Calculated properties

Within r²SCAN+rVV10, SrMg2Sb2 (space group P-3m1) is found to have a density of 4.20 g/cm³, an E_compound − E_competing phases of -121 meV/atom and a cohesive energy (E_coh) of 3.16 eV atom⁻¹. Experiment gives it a density of 4.2 g/cm³ (Al2CaSi2 type, X-ray density).

Th2BiSb (space group P4/mmm) was studied in r²SCAN, where its density equals 9.91 g/cm³, its E_compound − E_competing phases equals 15 meV/atom, its cohesive energy (E_coh) equals 5.09 eV atom⁻¹ and its density of states at the Fermi level equals 0.77 per eV per atom.

LiAgY2S4 (space group R-3m) was studied in r²SCAN, where its density equals 4.16 g/cm³, its E_compound − E_competing phases equals 21 meV/atom and its cohesive energy (E_coh) equals 4.89 eV atom⁻¹.

Zr2TiGeO8 (space group I-4) was studied in r²SCAN, where its density equals 5.62 g/cm³, its E_compound − E_competing phases equals -1 meV/atom and its cohesive energy (E_coh) equals 6.72 eV atom⁻¹.

Au3InSb2 (space group Cmcm) was studied in r²SCAN+rVV10, where its density equals 11.46 g/cm³, its E_compound − E_competing phases equals 36 meV/atom, its cohesive energy (E_coh) equals 3.36 eV atom⁻¹ and its density of states at the Fermi level equals 0.33 per eV per atom.

monoclinic Li2ZrO3 (space group C2/c) was studied in r²SCAN+rVV10, where its density equals 4.24 g/cm³, its E_compound − E_competing phases equals -22 meV/atom and its cohesive energy (E_coh) equals 5.96 eV atom⁻¹. As measured, it has a density of 4150 kg/m³ (298 K, theoretical density).

MgTi3ON3 (space group P4/mmm) was studied in r²SCAN, where its density equals 4.93 g/cm³, its E_compound − E_competing phases equals 57 meV/atom, its cohesive energy (E_coh) equals 6.26 eV atom⁻¹ and its density of states at the Fermi level equals 0.30 per eV per atom.

Within r²SCAN, ScOF (space group Pca21) is found to have a density of 3.95 g/cm³, an E_compound − E_competing phases of 17 meV/atom and a cohesive energy (E_coh) of 6.64 eV atom⁻¹.